DFT results

We ran r²SCAN on a BaCu₉Ge₄(110) slab in I4/mcm, tetragonal (outermost layer a half layer of Ba, subsurface CuGe) and found that its surface energy is 1.19 J/m². We ran r²SCAN on a Cu₂HgSiSe₂S₂(111) slab in Fmm2, orthorhombic (outermost layer a half layer of Hg, subsurface S and, on the other side, outermost layer a half layer of Hg, subsurface Se) and found that its mean surface energy is 0.40 J/m² and its mean tensile surface stress averaged over directions is -0.2 N/m.